Relaxed structures from a DFT study of Re on Ta's site at the 1/2⟨111⟩ edge dislocation in Ta (Im-3m)

They can include metastable forms and reference structures, such as a clean host or a free molecule. Learned potentials proposed many of the starting structures, and made any amorphous part.

The defect in the dipole's cell (ReTa413), relaxed in PBEsol with the first 233 atoms held:
414
Lattice="32.7401 0 0 0.522 27.8847 -2.6796 0 0 8.0389" pbc="T T T"
Ta 11.855 17.828 -1.352
Ta 6.124 22.392 -1.351
Ta 9.01 22.459 -1.354
Ta 11.891 22.471 -1.352
Ta 3.021 26.77 -1.357
Ta 6.016 26.922 -1.368
Ta 8.977 27.024 -1.365
Ta 6.289 17.736 -1.341
Ta 9.064 17.816 -1.35
Ta 11.919 27.045 -1.347
Ta 14.866 26.98 -1.337
Ta 6.184 5.792 -0.051
Ta 9.29 5.956 -0.074
Ta 5.526 10.532 -0.064
Ta 8.22 10.731 -0.057
Ta 0.45 1.016 0.001
Ta 18.372 1.148 -0.014
Ta 3.452 1.175 -0.011
Ta 6.456 1.334 -0.024
Ta 15.372 1.312 -0.002
Ta 9.433 1.44 -0.022
Ta 12.394 1.43 0
Ta 24.4 5.441 -0.013
Ta 27.278 5.415 -0.011
Ta 30.16 5.448 -0.01
Ta 0.31 5.53 -0.017
Ta 21.514 5.519 -0.007
Ta 3.221 5.647 -0.031
Ta 18.609 5.633 0.006
Ta 15.654 5.775 0.022
Ta 32.836 10.195 -0.029
Ta 2.827 10.346 -0.049
Ta 16.301 10.52 0.037
Ta 13.612 10.721 0.035
Ta 10.917 10.816 -0.008
Ta 5.425 15.317 -0.012
Ta 8.166 15.443 -0.017
Ta 13.68 15.44 -0.005
Ta 10.923 15.487 -0.01
Ta 5.278 20.05 0.007
Ta 8.097 20.133 -0.005
Ta 13.757 20.134 -0.019
Ta 10.927 20.164 -0.012
Ta 5.075 24.625 -0.025
Ta 8.014 24.724 -0.022
Ta 13.852 24.733 -0.004
Ta 10.933 24.766 -0.014
Ta 12.561 5.95 0.053
Ta 7.46 8.271 1.176
Ta 10.058 8.4 1.231
Ta 26.304 3.124 1.326
Ta 29.222 3.143 1.336
Ta 23.382 3.18 1.318
Ta 32.152 3.226 1.341
Ta 20.44 3.291 1.316
Ta 2.375 3.358 1.334
Ta 17.459 3.445 1.331
Ta 5.379 3.523 1.317
Ta 14.437 3.62 1.349
Ta 8.407 3.675 1.308
Ta 11.422 3.705 1.332
Ta 26.337 7.727 1.329
Ta 29.168 7.74 1.324
Ta 23.509 7.775 1.338
Ta 31.992 7.807 1.313
Ta 2.052 7.918 1.29
Ta 4.8 8.064 1.252
Ta 4.556 12.866 1.307
Ta 7.261 13.045 1.297
Ta 10 13.134 1.318
Ta 7.211 17.77 1.335
Ta 9.994 17.827 1.328
Ta 12.784 17.816 1.326
Ta 4.193 22.325 1.336
Ta 7.087 22.419 1.327
Ta 9.971 22.469 1.326
Ta 12.85 22.462 1.329
Ta 4.022 26.824 1.318
Ta 15.854 26.941 1.343
Ta 7.006 26.964 1.311
Ta 9.959 27.041 1.319
Ta 12.899 27.032 1.338
Ta 20.7 7.869 1.353
Ta 17.931 8 1.388
Ta 15.235 8.176 1.435
Ta 15.479 12.982 1.357
Ta 12.756 13.113 1.352
Ta 4.455 17.65 1.35
Ta 12.629 8.385 1.503
Ta 4.202 5.692 2.644
Ta 7.202 5.856 2.614
Ta 10.363 5.958 2.646
Ta 1.011 10.242 2.645
Ta 3.728 10.404 2.624
Ta 6.424 10.602 2.617
Ta 9.121 10.777 2.63
Ta 1.449 1.067 2.677
Ta 4.454 1.229 2.664
Ta 16.371 1.258 2.674
Ta 7.45 1.376 2.654
Ta 13.385 1.398 2.68
Ta 10.42 1.453 2.664
Ta 25.359 5.426 2.667
Ta 28.238 5.42 2.67
Ta 22.477 5.488 2.669
Ta 31.122 5.47 2.668
Ta 1.277 5.566 2.659
Ta 19.581 5.592 2.681
Ta 16.645 5.724 2.694
Ta 13.601 5.907 2.734
Ta 17.199 10.456 2.713
Ta 14.51 10.66 2.716
Ta 11.815 10.803 2.696
Ta 3.613 15.205 2.676
Ta 6.336 15.366 2.664
Ta 14.595 15.405 2.675
Ta 9.084 15.467 2.664
Ta 11.843 15.481 2.672
Ta 6.216 20.083 2.682
Ta 9.04 20.15 2.671
Ta 11.871 20.161 2.666
Ta 3.096 24.533 2.661
Ta 6.058 24.664 2.655
Ta 8.988 24.746 2.66
Ta 14.828 24.707 2.678
Ta 11.906 24.763 2.67
Ta 8.321 8.349 3.827
Ta 5.696 8.124 3.917
Ta 27.276 3.122 4.009
Ta 21.424 3.248 3.995
Ta 24.357 3.154 4
Ta 30.196 3.165 4.017
Ta 0.395 3.265 4.02
Ta 3.371 3.411 4.008
Ta 18.457 3.39 4.005
Ta 6.389 3.582 3.99
Ta 15.448 3.561 4.022
Ta 9.412 3.696 3.997
Ta 12.428 3.689 4.02
Ta 27.281 7.724 4.008
Ta 0.189 7.84 3.988
Ta 21.633 7.833 4.026
Ta 24.45 7.754 4.015
Ta 30.111 7.757 4.001
Ta 2.975 7.963 3.957
Ta 10.906 8.393 4.021
Ta 2.755 12.745 3.994
Ta 5.456 12.93 3.983
Ta 8.17 13.087 3.979
Ta 10.92 13.139 4.009
Ta 13.668 13.081 4.038
Ta 5.37 17.695 4.024
Ta 8.136 17.797 4.011
Ta 10.925 17.831 4.008
Ta 13.711 17.797 4.004
Ta 5.159 22.36 4.012
Ta 8.049 22.442 4.005
Ta 13.809 22.446 4.009
Ta 10.931 22.473 4.006
Ta 2.019 26.716 4.007
Ta 5.021 26.875 3.994
Ta 16.845 26.896 4.022
Ta 7.993 26.998 3.992
Ta 10.939 27.048 4.005
Ta 13.882 27.01 4.021
Ta 18.849 7.953 4.055
Ta 16.126 8.109 4.093
Ta 13.497 8.335 4.184
Ta 17.372 1.202 5.349
Ta 5.456 1.284 5.339
Ta 8.444 1.413 5.335
Ta 26.318 5.417 5.347
Ta 29.198 5.43 5.35
Ta 23.439 5.462 5.347
Ta 32.085 5.498 5.346
Ta 2.246 5.605 5.333
Ta 5.189 5.74 5.317
Ta 8.249 5.922 5.276
Ta 1.921 10.292 5.318
Ta 4.627 10.466 5.299
Ta 7.32 10.672 5.3
Ta 10.018 10.806 5.327
Ta 7.25 15.409 5.342
Ta 10.004 15.482 5.346
Ta 12.814 20.15 5.343
Ta 9.983 20.16 5.349
Ta 4.088 24.581 5.337
Ta 7.038 24.697 5.336
Ta 9.961 24.76 5.342
Ta 32.195 0.968 5.363
Ta 2.45 1.121 5.352
Ta 11.407 1.449 5.353
Ta 14.378 1.357 5.36
Ta 20.549 5.554 5.356
Ta 17.63 5.677 5.368
Ta 14.644 5.837 5.394
Ta 11.507 5.959 5.377
Ta 18.097 10.394 5.388
Ta 15.404 10.589 5.397
Ta 12.712 10.77 5.39
Ta 4.518 15.263 5.351
Ta 12.762 15.465 5.354
Ta 4.345 20.013 5.374
Ta 7.156 20.11 5.358
Ta 12.879 24.753 5.352
Ta 9.189 8.391 6.52
Ta 3.892 8.011 6.624
Ta 6.586 8.191 6.572
Ta 25.331 3.135 6.682
Ta 28.249 3.129 6.692
Ta 22.405 3.211 6.675
Ta 31.172 3.193 6.699
Ta 1.382 3.31 6.697
Ta 19.451 3.338 6.679
Ta 4.373 3.466 6.682
Ta 16.456 3.501 6.696
Ta 7.401 3.637 6.664
Ta 10.419 3.708 6.684
Ta 13.432 3.663 6.708
Ta 25.393 7.737 6.691
Ta 28.225 7.728 6.686
Ta 22.569 7.802 6.701
Ta 31.052 7.78 6.677
Ta 1.123 7.877 6.66
Ta 19.771 7.909 6.722
Ta 3.656 12.804 6.67
Ta 6.357 12.991 6.659
Ta 14.575 13.037 6.719
Ta 9.083 13.117 6.666
Ta 11.839 13.132 6.7
Ta 17.023 8.051 6.76
Ta 14.357 8.252 6.83
Ta 11.758 8.401 6.805
Ta 25.498 17.132 -1.381
Ta 22.806 17.311 -1.392
Ta 20.117 17.498 -1.388
Ta 17.395 17.651 -1.372
Ta 14.637 17.769 -1.358
Ta 26.657 21.911 -1.414
Ta 23.556 22.049 -1.389
Ta 20.575 22.208 -1.368
Ta 17.658 22.33 -1.357
Ta 14.769 22.424 -1.351
Ta 26.797 26.429 -1.362
Ta 23.833 26.524 -1.367
Ta 20.838 26.683 -1.354
Ta 28.194 17.084 -1.341
Ta 30.89 17.217 -1.307
Ta 0.841 17.425 -1.305
Ta 3.546 17.599 -1.323
Ta 29.937 21.954 -1.283
Ta 33.016 22.152 -1.324
Ta 3.223 22.287 -1.339
Ta 29.76 26.47 -1.34
Ta 32.75 26.604 -1.344
Ta 17.84 26.845 -1.34
Ta 24.739 19.546 -0.108
Ta 27.321 19.505 -0.063
Ta 22.1 19.783 -0.084
Ta 27.27 0.836 -0.01
Ta 24.329 0.873 -0.025
Ta 30.215 0.889 0.002
Ta 21.367 0.989 -0.026
Ta 24.496 10.094 -0.008
Ta 27.28 10.059 -0.012
Ta 30.068 10.094 -0.016
Ta 21.732 10.194 0.005
Ta 19 10.338 0.022
Ta 24.54 14.816 -0.038
Ta 27.284 14.764 -0.009
Ta 30.035 14.801 0.014
Ta 21.828 14.975 -0.034
Ta 32.749 14.961 0.013
Ta 2.711 15.146 0
Ta 19.129 15.148 -0.024
Ta 16.42 15.313 -0.01
Ta 2.494 19.929 0.036
Ta 19.364 19.934 -0.05
Ta 16.576 20.051 -0.029
Ta 25.775 24.186 -0.031
Ta 28.789 24.184 -0.008
Ta 22.755 24.325 -0.025
Ta 31.814 24.304 0.004
Ta 2.097 24.48 -0.014
Ta 19.749 24.497 -0.008
Ta 16.784 24.637 0.002
Ta 32.516 19.768 0.074
Ta 29.896 19.535 0.168
Ta 26.362 12.415 1.323
Ta 29.12 12.424 1.331
Ta 23.612 12.49 1.323
Ta 31.868 12.524 1.331
Ta 20.886 12.63 1.332
Ta 1.852 12.686 1.319
Ta 18.181 12.8 1.346
Ta 26.389 17.135 1.32
Ta 23.689 17.225 1.285
Ta 21.011 17.443 1.291
Ta 18.305 17.602 1.303
Ta 15.558 17.734 1.317
Ta 27.826 21.926 1.333
Ta 24.595 21.975 1.256
Ta 1.265 22.2 1.349
Ta 21.556 22.158 1.306
Ta 18.623 22.292 1.317
Ta 15.73 22.397 1.327
Ta 27.784 26.424 1.329
Ta 24.824 26.481 1.313
Ta 30.756 26.509 1.341
Ta 21.839 26.627 1.323
Ta 1.015 26.661 1.331
Ta 18.839 26.792 1.336
Ta 29.087 17.114 1.357
Ta 31.783 17.292 1.378
Ta 1.739 17.487 1.369
Ta 30.999 22.027 1.379
Re 25.58 19.44 2.525
Ta 25.451 14.788 2.648
Ta 22.73 14.914 2.645
Ta 23.038 19.719 2.581
Ta 20.287 19.89 2.613
Ta 17.511 20.016 2.646
Ta 23.77 24.254 2.645
Ta 28.249 0.844 2.676
Ta 22.359 0.944 2.652
Ta 25.311 0.852 2.658
Ta 31.202 0.924 2.684
Ta 19.372 1.094 2.661
Ta 25.422 10.076 2.669
Ta 28.21 10.063 2.667
Ta 30.995 10.12 2.66
Ta 22.65 10.155 2.679
Ta 19.906 10.286 2.695
Ta 28.204 14.759 2.674
Ta 30.945 14.846 2.696
Ta 0.91 15.024 2.687
Ta 20.03 15.094 2.653
Ta 17.325 15.261 2.667
Ta 28.099 19.495 2.735
Ta 0.664 19.828 2.739
Ta 3.413 19.973 2.705
Ta 14.7 20.11 2.658
Ta 26.776 24.162 2.662
Ta 29.795 24.209 2.683
Ta 20.749 24.439 2.667
Ta 32.828 24.368 2.676
Ta 17.768 24.594 2.681
Ta 30.739 19.62 2.822
Ta 25.614 21.863 3.879
Ta 27.281 12.406 4.005
Ta 30.039 12.445 4.012
Ta 24.526 12.458 4.003
Ta 21.792 12.579 4.007
Ta 32.78 12.575 4.007
Ta 19.082 12.742 4.022
Ta 16.381 12.921 4.033
Ta 27.302 17.066 3.999
Ta 24.603 17.199 3.955
Ta 29.993 17.161 4.043
Ta 21.915 17.379 3.965
Ta 2.642 17.546 4.043
Ta 19.214 17.555 3.975
Ta 16.479 17.694 3.992
Ta 28.935 21.925 4.049
Ta 22.546 22.112 3.979
Ta 32.027 22.097 4.042
Ta 2.248 22.245 4.024
Ta 19.592 22.249 3.993
Ta 16.693 22.365 4.005
Ta 25.812 26.445 3.994
Ta 28.769 26.438 4.017
Ta 22.841 26.569 3.996
Ta 31.75 26.553 4.02
Ta 19.839 26.736 4.01
Ta 32.682 17.358 4.057
Ta 26.442 19.448 5.203
Ta 23.859 19.65 5.237
Ta 26.291 0.838 5.343
Ta 23.346 0.903 5.332
Ta 20.371 1.039 5.337
Ta 26.35 10.063 5.348
Ta 29.14 10.074 5.346
Ta 31.917 10.155 5.336
Ta 26.369 14.76 5.339
Ta 23.638 14.869 5.32
Ta 20.932 15.034 5.328
Ta 18.23 15.206 5.34
Ta 21.195 19.839 5.277
Ta 18.439 19.977 5.318
Ta 15.639 20.083 5.334
Ta 24.781 24.202 5.319
Ta 27.783 24.166 5.345
Ta 21.752 24.385 5.341
Ta 29.231 0.863 5.36
Ta 23.571 10.121 5.354
Ta 20.817 10.239 5.369
Ta 29.125 14.772 5.365
Ta 31.85 14.898 5.375
Ta 1.809 15.087 5.363
Ta 15.51 15.362 5.353
Ta 1.575 19.882 5.407
Ta 30.799 24.244 5.369
Ta 1.093 24.424 5.351
Ta 18.757 24.547 5.356
Ta 15.804 24.675 5.36
Ta 29.017 19.499 5.488
Ta 31.623 19.698 5.459
Ta 25.443 12.432 6.683
Ta 28.202 12.409 6.688
Ta 22.698 12.531 6.683
Ta 30.955 12.481 6.692
Ta 0.948 12.628 6.683
Ta 19.982 12.686 6.697
Ta 17.28 12.859 6.708

The defect in the dipole's cell (ReTa413), relaxed in PBEsol with the first 231 atoms held:
414
Lattice="32.7401 0 0 0.522 27.8847 -2.6796 0 0 8.0389" pbc="T T T"
Ta 11.855 17.828 -1.352
Ta 14.636 17.769 -1.359
Ta 6.124 22.392 -1.351
Ta 14.77 22.425 -1.352
Ta 9.01 22.459 -1.354
Ta 11.891 22.471 -1.352
Ta 20.839 26.683 -1.354
Ta 3.021 26.77 -1.357
Ta 6.016 26.922 -1.368
Ta 8.977 27.024 -1.365
Ta 6.289 17.736 -1.341
Ta 9.064 17.816 -1.35
Ta 17.841 26.846 -1.341
Ta 11.919 27.045 -1.347
Ta 14.866 26.98 -1.337
Ta 6.184 5.792 -0.051
Ta 9.29 5.956 -0.074
Ta 5.526 10.532 -0.064
Ta 8.22 10.731 -0.057
Ta 27.271 0.84 -0.009
Ta 24.329 0.877 -0.025
Ta 30.217 0.892 0.003
Ta 0.45 1.016 0.001
Ta 21.366 0.99 -0.026
Ta 18.372 1.148 -0.014
Ta 3.452 1.175 -0.011
Ta 6.456 1.334 -0.024
Ta 15.372 1.312 -0.002
Ta 9.433 1.44 -0.022
Ta 12.394 1.43 0
Ta 24.4 5.441 -0.013
Ta 27.278 5.415 -0.011
Ta 30.16 5.448 -0.01
Ta 0.31 5.53 -0.017
Ta 21.514 5.519 -0.007
Ta 3.221 5.647 -0.031
Ta 18.609 5.633 0.006
Ta 15.654 5.775 0.022
Ta 16.301 10.52 0.037
Ta 13.612 10.721 0.035
Ta 10.917 10.816 -0.008
Ta 8.166 15.443 -0.017
Ta 13.68 15.44 -0.005
Ta 10.923 15.487 -0.01
Ta 8.097 20.133 -0.005
Ta 13.757 20.134 -0.019
Ta 10.927 20.164 -0.012
Ta 5.075 24.625 -0.025
Ta 16.786 24.638 0.001
Ta 8.014 24.724 -0.022
Ta 13.852 24.733 -0.004
Ta 10.933 24.766 -0.014
Ta 12.561 5.95 0.053
Ta 7.46 8.271 1.176
Ta 10.058 8.4 1.231
Ta 26.304 3.124 1.326
Ta 29.222 3.143 1.336
Ta 23.382 3.18 1.318
Ta 32.152 3.226 1.341
Ta 20.44 3.291 1.316
Ta 2.375 3.358 1.334
Ta 17.459 3.445 1.331
Ta 5.379 3.523 1.317
Ta 14.437 3.62 1.349
Ta 8.407 3.675 1.308
Ta 11.422 3.705 1.332
Ta 2.052 7.918 1.29
Ta 4.8 8.064 1.252
Ta 7.261 13.045 1.297
Ta 10 13.134 1.318
Ta 15.557 17.735 1.316
Ta 7.211 17.77 1.335
Ta 9.994 17.827 1.328
Ta 12.784 17.816 1.326
Ta 7.087 22.419 1.327
Ta 15.732 22.398 1.326
Ta 9.971 22.469 1.326
Ta 12.85 22.462 1.329
Ta 1.018 26.662 1.331
Ta 4.022 26.824 1.318
Ta 18.84 26.792 1.334
Ta 15.854 26.941 1.343
Ta 7.006 26.964 1.311
Ta 9.959 27.041 1.319
Ta 12.899 27.032 1.338
Ta 17.931 8 1.388
Ta 15.235 8.176 1.435
Ta 15.479 12.982 1.357
Ta 12.756 13.113 1.352
Ta 12.629 8.385 1.503
Ta 4.202 5.692 2.644
Ta 7.202 5.856 2.614
Ta 10.363 5.958 2.646
Ta 6.424 10.602 2.617
Ta 9.121 10.777 2.63
Ta 28.251 0.848 2.677
Ta 22.357 0.944 2.652
Ta 25.311 0.855 2.658
Ta 31.204 0.927 2.684
Ta 1.449 1.067 2.677
Ta 19.371 1.094 2.661
Ta 4.454 1.229 2.664
Ta 16.371 1.258 2.674
Ta 7.45 1.376 2.654
Ta 13.385 1.398 2.68
Ta 10.42 1.453 2.664
Ta 25.359 5.426 2.667
Ta 28.238 5.42 2.67
Ta 22.477 5.488 2.669
Ta 31.122 5.47 2.668
Ta 1.277 5.566 2.659
Ta 19.581 5.592 2.681
Ta 16.645 5.724 2.694
Ta 13.601 5.907 2.734
Ta 17.199 10.456 2.713
Ta 14.51 10.66 2.716
Ta 11.815 10.803 2.696
Ta 6.336 15.366 2.664
Ta 14.595 15.405 2.675
Ta 9.084 15.467 2.664
Ta 11.843 15.481 2.672
Ta 6.216 20.083 2.682
Ta 9.04 20.15 2.671
Ta 14.699 20.112 2.657
Ta 11.871 20.161 2.666
Ta 17.771 24.595 2.679
Ta 6.058 24.664 2.655
Ta 8.988 24.746 2.66
Ta 14.828 24.707 2.678
Ta 11.906 24.763 2.67
Ta 8.321 8.349 3.827
Ta 5.696 8.124 3.917
Ta 27.276 3.122 4.009
Ta 21.424 3.248 3.995
Ta 24.357 3.154 4
Ta 30.196 3.165 4.017
Ta 0.395 3.265 4.02
Ta 3.371 3.411 4.008
Ta 18.457 3.39 4.005
Ta 6.389 3.582 3.99
Ta 15.448 3.561 4.022
Ta 9.412 3.696 3.997
Ta 12.428 3.689 4.02
Ta 2.975 7.963 3.957
Ta 10.906 8.393 4.021
Ta 5.456 12.93 3.983
Ta 16.379 12.921 4.033
Ta 8.17 13.087 3.979
Ta 10.92 13.139 4.009
Ta 13.668 13.081 4.038
Ta 8.136 17.797 4.011
Ta 10.925 17.831 4.008
Ta 13.711 17.797 4.004
Ta 5.159 22.36 4.012
Ta 8.049 22.442 4.005
Ta 13.809 22.446 4.009
Ta 16.695 22.367 4.003
Ta 10.931 22.473 4.006
Ta 2.019 26.716 4.007
Ta 19.839 26.737 4.01
Ta 5.021 26.875 3.994
Ta 16.845 26.896 4.022
Ta 7.993 26.998 3.992
Ta 10.939 27.048 4.005
Ta 13.882 27.01 4.021
Ta 18.849 7.953 4.055
Ta 16.126 8.109 4.093
Ta 13.497 8.335 4.184
Ta 26.291 0.843 5.343
Ta 23.344 0.906 5.332
Ta 20.37 1.039 5.337
Ta 17.372 1.202 5.349
Ta 5.456 1.284 5.339
Ta 8.444 1.413 5.335
Ta 26.318 5.417 5.347
Ta 29.198 5.43 5.35
Ta 23.439 5.462 5.347
Ta 32.085 5.498 5.346
Ta 2.246 5.605 5.333
Ta 5.189 5.74 5.317
Ta 8.249 5.922 5.276
Ta 4.627 10.466 5.299
Ta 7.32 10.672 5.3
Ta 10.018 10.806 5.327
Ta 7.25 15.409 5.342
Ta 10.004 15.482 5.346
Ta 12.814 20.15 5.343
Ta 15.638 20.085 5.333
Ta 9.983 20.16 5.349
Ta 4.088 24.581 5.337
Ta 7.038 24.697 5.336
Ta 9.961 24.76 5.342
Ta 29.233 0.866 5.36
Ta 32.195 0.968 5.363
Ta 2.45 1.121 5.352
Ta 11.407 1.449 5.353
Ta 14.378 1.357 5.36
Ta 20.549 5.554 5.356
Ta 17.63 5.677 5.368
Ta 14.644 5.837 5.394
Ta 11.507 5.959 5.377
Ta 18.097 10.394 5.388
Ta 15.404 10.589 5.397
Ta 12.712 10.77 5.39
Ta 15.508 15.362 5.352
Ta 12.762 15.465 5.354
Ta 7.156 20.11 5.358
Ta 15.805 24.675 5.359
Ta 12.879 24.753 5.352
Ta 9.189 8.391 6.52
Ta 3.892 8.011 6.624
Ta 6.586 8.191 6.572
Ta 25.331 3.135 6.682
Ta 28.249 3.129 6.692
Ta 22.405 3.211 6.675
Ta 31.172 3.193 6.699
Ta 1.382 3.31 6.697
Ta 19.451 3.338 6.679
Ta 4.373 3.466 6.682
Ta 16.456 3.501 6.696
Ta 7.401 3.637 6.664
Ta 10.419 3.708 6.684
Ta 13.432 3.663 6.708
Ta 19.771 7.909 6.722
Ta 6.357 12.991 6.659
Ta 14.575 13.037 6.719
Ta 9.083 13.117 6.666
Ta 11.839 13.132 6.7
Ta 17.023 8.051 6.76
Ta 14.357 8.252 6.83
Ta 11.758 8.401 6.805
Ta 25.485 17.115 -1.361
Ta 28.168 17.082 -1.378
Ta 22.805 17.296 -1.4
Ta 20.111 17.491 -1.389
Ta 17.391 17.649 -1.372
Ta 26.704 21.901 -1.381
Ta 23.569 22.046 -1.394
Ta 20.581 22.206 -1.372
Ta 17.661 22.332 -1.36
Ta 26.804 26.432 -1.357
Ta 23.836 26.526 -1.364
Ta 30.88 17.22 -1.323
Ta 0.835 17.425 -1.31
Ta 3.543 17.598 -1.324
Ta 29.976 21.97 -1.287
Ta 33.023 22.15 -1.324
Ta 3.222 22.285 -1.339
Ta 29.765 26.474 -1.338
Ta 32.754 26.607 -1.344
Ta 24.712 19.549 -0.172
Ta 22.083 19.773 -0.089
Ta 19.36 19.931 -0.057
Ta 24.496 10.092 -0.01
Ta 27.282 10.066 -0.012
Ta 30.07 10.095 -0.014
Ta 21.732 10.193 0.005
Ta 32.834 10.197 -0.03
Ta 2.825 10.346 -0.049
Ta 19 10.338 0.022
Ta 24.542 14.809 -0.033
Ta 27.286 14.76 -0.013
Ta 30.032 14.806 0.008
Ta 21.831 14.966 -0.032
Ta 32.744 14.965 0.008
Ta 2.708 15.147 0
Ta 19.129 15.146 -0.024
Ta 5.425 15.316 -0.013
Ta 16.417 15.312 -0.01
Ta 27.296 19.473 -0.017
Ta 2.489 19.926 0.035
Ta 5.278 20.05 0.007
Ta 16.575 20.052 -0.03
Ta 25.786 24.188 -0.026
Ta 28.797 24.183 0.002
Ta 22.764 24.322 -0.026
Ta 31.822 24.307 0.004
Ta 2.099 24.48 -0.013
Ta 19.755 24.495 -0.009
Ta 32.506 19.766 0.069
Ta 29.879 19.541 0.15
Ta 26.338 7.73 1.33
Ta 29.167 7.742 1.324
Ta 23.51 7.776 1.338
Ta 31.991 7.809 1.313
Ta 26.363 12.415 1.323
Ta 29.118 12.437 1.333
Ta 23.61 12.483 1.322
Ta 31.867 12.526 1.331
Ta 20.884 12.627 1.331
Ta 1.85 12.688 1.319
Ta 18.181 12.798 1.346
Ta 4.555 12.866 1.307
Ta 29.092 17.111 1.334
Ta 23.701 17.226 1.298
Ta 21.009 17.429 1.289
Ta 4.455 17.649 1.349
Ta 18.303 17.6 1.302
Ta 24.598 21.979 1.268
Ta 1.268 22.197 1.35
Ta 21.563 22.16 1.303
Ta 4.192 22.324 1.336
Ta 18.629 22.293 1.316
Ta 27.79 26.429 1.332
Ta 24.828 26.485 1.315
Ta 30.758 26.512 1.342
Ta 21.841 26.626 1.322
Ta 20.701 7.87 1.353
Ta 26.409 17.084 1.351
Ta 31.777 17.291 1.378
Ta 1.734 17.488 1.367
Ta 27.861 21.901 1.354
Ta 31.01 22.035 1.375
Ta 25.575 19.504 2.504
Ta 1.008 10.244 2.645
Ta 3.727 10.404 2.624
Ta 25.442 14.769 2.645
Ta 22.73 14.91 2.65
Ta 22.972 19.703 2.575
Ta 20.276 19.884 2.611
Ta 17.507 20.017 2.643
Ta 23.776 24.264 2.649
Ta 25.424 10.078 2.669
Ta 28.212 10.071 2.666
Ta 30.993 10.125 2.661
Ta 22.65 10.151 2.68
Ta 19.906 10.286 2.695
Ta 28.191 14.803 2.699
Ta 30.935 14.85 2.69
Ta 0.905 15.03 2.686
Ta 20.027 15.087 2.651
Ta 3.612 15.204 2.675
Ta 17.321 15.259 2.666
Ta 0.662 19.824 2.738
Ta 3.413 19.971 2.703
Ta 26.791 24.169 2.663
Ta 29.8 24.207 2.69
Ta 20.753 24.44 2.666
Ta 32.831 24.367 2.677
Ta 3.096 24.532 2.661
Ta 28.138 19.425 2.776
Ta 30.73 19.621 2.804
Ta 27.281 7.729 4.008
Ta 0.188 7.84 3.988
Ta 21.634 7.834 4.026
Ta 24.452 7.756 4.014
Ta 30.109 7.76 4.001
Ta 27.283 12.419 4.006
Ta 24.529 12.454 4.003
Ta 30.037 12.455 4.009
Ta 21.792 12.577 4.007
Ta 32.778 12.578 4.006
Ta 2.753 12.746 3.993
Ta 19.08 12.74 4.022
Re 27.288 17.07 4.005
Ta 24.64 17.163 3.981
Ta 29.938 17.159 4.032
Ta 21.909 17.364 3.962
Ta 2.637 17.544 4.04
Ta 19.208 17.547 3.977
Ta 5.369 17.695 4.023
Ta 16.477 17.695 3.992
Ta 25.663 21.922 3.95
Ta 22.557 22.108 3.977
Ta 32.026 22.097 4.042
Ta 2.249 22.242 4.025
Ta 19.601 22.251 3.992
Ta 28.776 26.445 4.019
Ta 25.818 26.452 3.996
Ta 22.842 26.573 3.998
Ta 31.753 26.555 4.02
Ta 32.674 17.359 4.055
Ta 28.912 21.918 4.064
Ta 26.454 19.424 5.229
Ta 23.862 19.631 5.216
Ta 26.352 10.07 5.348
Ta 29.141 10.08 5.346
Ta 31.917 10.155 5.335
Ta 1.92 10.293 5.317
Ta 26.382 14.804 5.315
Ta 23.639 14.852 5.325
Ta 20.93 15.031 5.328
Ta 18.227 15.203 5.341
Ta 21.188 19.831 5.279
Ta 18.438 19.976 5.313
Ta 24.784 24.215 5.326
Ta 21.757 24.383 5.34
Ta 23.574 10.121 5.354
Ta 20.817 10.238 5.369
Ta 29.131 14.767 5.369
Ta 31.845 14.908 5.364
Ta 1.808 15.087 5.363
Ta 4.518 15.262 5.35
Ta 31.618 19.695 5.445
Ta 1.573 19.88 5.406
Ta 4.345 20.013 5.373
Ta 27.791 24.166 5.353
Ta 30.809 24.252 5.368
Ta 1.098 24.424 5.351
Ta 18.76 24.547 5.356
Ta 29.014 19.5 5.507
Ta 25.394 7.74 6.691
Ta 28.224 7.731 6.685
Ta 22.571 7.803 6.701
Ta 31.051 7.781 6.676
Ta 1.122 7.878 6.66
Ta 25.448 12.438 6.68
Ta 28.203 12.415 6.688
Ta 22.701 12.525 6.683
Ta 30.957 12.484 6.691
Ta 0.947 12.63 6.683
Ta 19.982 12.684 6.695
Ta 3.654 12.805 6.669
Ta 17.28 12.858 6.708
